DFT results

the Bethe-Salpeter equation for an X-ray absorption spectrum (on r²SCAN's bands) gives PF$_{3}$ [Pnma, #62] a Bethe–Salpeter P 1s photoabsorption cross section at the lowest-energy peak of 1.27 Mb.
the Bethe-Salpeter equation for an X-ray absorption spectrum (on r²SCAN's bands) gives POF3 [P-3m1] a Bethe–Salpeter P 1s photoabsorption cross section at the lowest-energy peak of 1.26 Mb.
the Bethe-Salpeter equation for an X-ray absorption spectrum (on r²SCAN's bands) gives enargite-type Cu$_{3}$PS$_{4}$ a Bethe–Salpeter P 1s photoabsorption cross section at the lowest-energy peak of 0.96 Mb.
the Bethe-Salpeter equation for an X-ray absorption spectrum (on r²SCAN's bands) predicts that ordered InAs$_{0.25}$P$_{0.75}$ [P$\bar{4}$3m, #215] has a Bethe–Salpeter P 1s photoabsorption cross section at the lowest-energy peak of 0.39 Mb.